First-principles data

crystal & space group & method & total magnetic moment per atom [μB per atom] \\
\hline
SrBeAsH & P3m1 & r²SCAN & 0.00 \\
Pb$_{3}$TeSe$_{2}$ & P$\bar{3}$m1 & r²SCAN+rVV10 & 0.00 \\
Zr2CBi & P63/mmc & r²SCAN & 0.00 \\
MgAl2S4 & C2/m & r²SCAN+rVV10 & 0.00 \\
ZnSc2S4 & Fd-3m & HSE & 0.00 \\
NaSrCu2P2 & Pnnm & r²SCAN & 0.00 \\
K$_{5}$Ti$_{3}$O$_{6}$F$_{5}$ & P2$_{1}$ & r²SCAN+rVV10 & 0.00 \\
Rb$_{2}$HgTe$_{2}$ & Ibam & r²SCAN+rVV10 & 0.00 \\
In4GeSiS4 & P-3m1 & HSE & 0.00 \\
KCu$_{4}$Sb$_{2}$ & R$\bar{3}$m & r²SCAN & 0.00 \\
Ca$_{3}$AlN & Pm$\bar{3}$m & r²SCAN & 0.00 \\
CaZnOS & P6$_{3}$mc & r²SCAN+rVV10 & 0.00 \\
TiTcSi$_{4}$ & P4/mmm & r²SCAN & 0.00 \\
RaSr$_{2}$Ca & R$\bar{3}$m & GGA-PBEsol & 0.00 \\
Ta$_{3}$MoNi$_{4}$Si$_{4}$ & Pm & r²SCAN & 0.00 \\
CuSiP$_{2}$ & I$\bar{4}$2d & r²SCAN & 0.00 \\
MgGeSb$_{2}$ & P$\bar{4}$m2 & r²SCAN+rVV10 & 0.00 \\
SrNi$_{2}$Sb$_{2}$ & I4/mmm & r²SCAN & 0.00 \\
Sr$_{6}$GaGe & P$\bar{6}$ & r²SCAN & 0.00 \\
RbNaMg$_{2}$F$_{6}$ & P4mm & PBE0 & 0.00 \\
AgBiP2S6 & C2 & HSE & 0.00 \\
LiTiSi & P4/nmm & r²SCAN & 0.00 \\
CsLiBrCl & P4/nmm & r²SCAN+rVV10 & 0.00 \\
α-Zn$_{2}$V$_{2}$O$_{7}$ & - & r²SCAN & 0.00 \\